Simulation summary

Crystal & Space group & Method & Hole effective mass at 5° from the a axis [mₑ] & Hole effective mass at 9 degrees from the direction perpendicular to the ab plane [mₑ] & Hole mass 2° off the (010) normal [mₑ] \\
\hline
Rb2SnSe2S & P-1 & r²SCAN+rVV10 & 1.6 & 4.4 & 40 \\